{"compound": "AgInS₂", "space_group": "R-3m, #166", "method": "r2SCAN meta-GGA", "electrons per atom (filled shells, Ag 4d)": 9.9, "band centre from the valence band top (filled shells, Ag 4d) [eV]": -3.11, "electrons per atom (filled shells, In 5s)": 0.9, "band centre from the valence band top (filled shells, In 5s) [eV]": -6.10, "electrons per atom (filled shells, In 5p)": 1.5, "electrons per atom (filled shells, S 3p)": 4.8}
{"compound": "Eu₂CuGe₄O₁₂", "space_group": "P-1, #2", "method": "r2SCAN+U", "electrons per atom (filled shells, Ge 4s)": 0.5, "band centre from the valence band top (filled shells, Ge 4s) [eV]": -7.61, "electrons per atom (filled shells, Ge 4p)": 1.0, "band centre from the valence band top (filled shells, Ge 4p) [eV]": -4.41, "electrons per atom (filled shells, O 2p)": 5.0, "band centre from the valence band top (filled shells, O 2p) [eV]": -2.65}
{"compound": "CaSc₂MgAu₄", "space_group": "R-3m, #166", "method": "r2SCAN meta-GGA", "electrons per atom (filled shells, Sc 3d)": 2.0, "band centre from the Fermi level (filled shells, Sc 3d) [eV]": -2.23, "electrons per atom (filled shells, Au 5d)": 9.7, "band centre from the Fermi level (filled shells, Au 5d) [eV]": -4.99}
{"compound": "LiPbBiF₈", "space_group": "I-4, #82", "method": "r2SCAN meta-GGA", "electrons per atom (filled shells, Bi 6p)": 0.9, "band centre from the valence band top (filled shells, Bi 6p) [eV]": -3.79, "electrons per atom (filled shells, F 2p)": 5.6, "band centre from the valence band top (filled shells, F 2p) [eV]": -2.35}
{"compound": "FeRhGe₂", "space_group": "Pmc2₁, #26", "method": "r2SCAN meta-GGA", "electrons per atom (filled shells, Fe 3d)": 6.7, "band centre from the Fermi level (filled shells, Fe 3d) [eV]": -2.94, "electrons per atom (filled shells, Rh 4d)": 8.4, "band centre from the Fermi level (filled shells, Rh 4d) [eV]": -2.99, "electrons per atom (filled shells, Ge 4s)": 1.4, "band centre from the Fermi level (filled shells, Ge 4s) [eV]": -9.11}
{"compound": "La₂InBi₅", "space_group": "Cmmm, #65", "method": "r2SCAN+rVV10", "electrons per atom (filled shells, Bi 6s)": 1.8, "band centre from the Fermi level (filled shells, Bi 6s) [eV]": -10.94, "electrons per atom (filled shells, Bi 6p)": 3.2, "band centre from the Fermi level (filled shells, Bi 6p) [eV]": -2.68}
{"compound": "Zr₂PdPtCu₂Al₂", "space_group": "P-4m2, #115", "method": "r2SCAN meta-GGA", "electrons per atom (filled shells, Cu 3d)": 9.7, "band centre from the Fermi level (filled shells, Cu 3d) [eV]": -3.23, "electrons per atom (filled shells, Al 3p)": 2.6, "band centre from the Fermi level (filled shells, Al 3p) [eV]": -3.18}
{"compound": "Na₂InCrO₄", "space_group": "P2/m, #10", "method": "r2SCAN+U", "electrons per atom (filled shells, In 5s)": 0.6, "band centre from the valence band top (filled shells, In 5s) [eV]": -5.08, "electrons per atom (filled shells, In 5p)": 0.7, "band centre from the valence band top (filled shells, In 5p) [eV]": -3.58, "electrons per atom (filled shells, Cr 3d)": 4.1, "band centre from the valence band top (filled shells, Cr 3d) [eV]": -1.75}
{"compound": "Ca₄Mg₄O(PO₄)₄F₃", "space_group": "C2, #5", "method": "r2SCAN meta-GGA", "electrons per atom (filled shells, P 3p)": 1.0, "band centre from the valence band top (filled shells, P 3p) [eV]": -4.59, "electrons per atom (filled shells, O 2p)": 5.2, "band centre from the valence band top (filled shells, O 2p) [eV]": -2.22, "electrons per atom (filled shells, F 2p)": 5.8, "band centre from the valence band top (filled shells, F 2p) [eV]": -3.50}
{"compound": "ScAuGa", "space_group": "P-62m, #189", "method": "r2SCAN meta-GGA", "electrons per atom (filled shells, Ga 4p)": 2.6, "band centre from the Fermi level (filled shells, Ga 4p) [eV]": -3.20}
{"compound": "LiIO₃", "space_group": "P4₂/n, #86", "method": "r2SCAN meta-GGA", "electrons per atom (filled shells, I 5p)": 2.3, "band centre from the valence band top (filled shells, I 5p) [eV]": -4.66, "electrons per atom (filled shells, O 2p)": 5.0, "band centre from the valence band top (filled shells, O 2p) [eV]": -1.90}
{"compound": "Mo₄GaSnC₂", "space_group": "P-6m2, #187", "method": "r2SCAN meta-GGA", "electrons per atom (filled shells, Sn 5s)": 1.3, "band centre from the Fermi level (filled shells, Sn 5s) [eV]": -8.10, "electrons per atom (filled shells, Sn 5p)": 2.6, "band centre from the Fermi level (filled shells, Sn 5p) [eV]": -4.19, "electrons per atom (filled shells, C 2p)": 3.1, "band centre from the Fermi level (filled shells, C 2p) [eV]": -5.61}